Formula	Space group	Case	Theory	Remark	Result
AuCo$_4$GaS$_8$	F$\bar{4}$3m	at 8 GPa	B3LYP	-	calculated E$_g$^dir 2.270 eV
HfZrO4	Pc	-1.6% biaxial strain in the (001) plane	GGA-PBEsol	doubtful	CBM effective mass 1.35 m_e
PbSi5N8	Pm	on the lattice of GeSi5N8	HSE06@PBE	-	calculated energy band gap 3.0 eV
Zr$_2$TiSSe$_5$	Cm	+1% uniaxial strain along [010]	PBE+D3(BJ)	-	density of electronic states g(E) within roughly 0.2 eV on either side of the Fermi level 0.135 states/eV per atom; elastic strain energy 0.642 meV/atom; uniaxial stress (+ tensile, − compressive) 1.015 GPa
Ca4ZnO5	I4/mmm	+1.6% uniaxial strain along [001]	rigid-ion Morse (force field)	-	elastic strain energy 2.397 meV/atom; uniaxial stress (+ tensile, − compressive) 3.618 GPa
HfZrS3Se	P3m1	-	PBE+D3(BJ)	-	lattice constant a 3.642 Å; lattice constant c 11.65 Å; density ρ 5.520 g/cc; average nearest-neighbour interatomic distance 2.567 Å; shortest S–neighbor distance in the first coordination shell 2.542 Å; maximum distance from S to its first-shell neighbors 2.546 Å
ScBi$_2$TiO$_6$	R3	-	GGA-PBE	-	formation energy -2.2 eV/atom
InGaAlP$_3$	P3m1	-	GGA-PBEsol	-	formation energy -0.4 eV/atom
Ag$_3$Ni$_3$Sn$_2$	P4mm	-	r²SCAN	doubtful: it includes the strain energy of another functional's geometry	formation energy 0.0 eV/atom
2H-WSe$_2$	-	+3% uniaxial strain along [11-20]	GFN1-xTB (tight binding)	-	softest optical mode frequency at q = 0 (negative if unstable) 21.01 cm^-1
Ni3SeO6	R3	+1% biaxial strain in the (10-10) plane	GGA-PBEsol	not the ground state	lattice constant c 13.55 Å; density ρ 6.017 g/cc; average nearest-neighbour interatomic distance 1.914 Å; shortest Se–neighbor distance in the first coordination shell 1.842 Å; maximum distance from Se to its first-shell neighbors 1.947 Å; strain component in the direction normal to (10$\bar{1}$0) -0.860 %
TiReS$_2$Se$_2$	P$\bar{6}$m2	on the lattice of NbReS2Se2	DFT-LDA	-	density of electronic states g(E) within roughly 0.2 eV on either side of the Fermi level 0.582 states/eV per atom
Zn$_6$SeTe$_5$	P3m1	-	Stillinger-Weber (force field)	-	bulk modulus K 59 GPa
FePdNi2	Pmm2	-	EAM (force field)	-	shear modulus (VRH average) 50.59 GPa; VRH Young's modulus 136.3 GPa; Poisson's ratio (Voigt–Reuss–Hill average) 0.347; polycrystalline longitudinal elastic wave velocity v$_l$ 4.766 km s⁻¹; v$_t$ (polycrystal) 2.309 km s⁻¹; Θ$_D$ (elastic) 335.3 K
Ba$_3$La$_2$S$_6$	I4/mmm	-	r²SCAN	doubtful	m$_h$* (harmonic average over directions) 0.783 m_e
SnSi$_3$C$_2$Ge$_2$	Amm2	-	GGA-PBE	doubtful: it includes the strain energy of another functional's geometry	formation energy 0.4 eV/atom
Pb$_2$Ga$_2$Te$_5$	P$\bar{3}$m1	-3% biaxial strain in the (11-20) plane, other dimensions held	rev-vdW-DF2	-	density of electronic states g(E) within roughly 0.2 eV on either side of the Fermi level 0.401 states/eV per atom; elastic strain energy 17.41 meV/atom; average in-plane stress (tensile positive) -3.342 GPa
MnFeCoNi	Pmm2	-	GGA-PBEsol	not the ground state	lattice constant a 2.438 Å; b lattice parameter 3.474 Å; lattice constant c 4.887 Å; density ρ 9.165 g/cc; average nearest-neighbour interatomic distance 2.396 Å
ordered Mg$_{0.5}$Zn$_{0.5}$O	P3m1	-	PW91	-	formation energy -2.1 eV/atom
Ba2ZrTiO6	Fm-3m	-	PW91	doubtful: it includes the strain energy of another functional's geometry	ΔE relative to P4mm 5.10 meV/atom
BC$_2$N	P222$_1$	-1.6% biaxial strain in the (010) plane	GGA-PBE	without LO-TO splitting	highest-frequency Γ mode without LO–TO splitting 1256 cm^-1
TaZr2GeO8	P-4m2	-	MACE-MPA-0 (machine-learned potential)	-	softest optical mode frequency at q = 0 (negative if unstable) -108.2 cm^-1
Sc$_6$Fe$_2$Sn	Immm	-	GGA-PBE	-	magnetic moment 0.0 μB per atom
ordered Ga$_{0.5}$Al$_{0.5}$As	P3m1	+0.75% biaxial strain in the (0001) plane	HSE06@PBE	-	calculated energy band gap 1.4 eV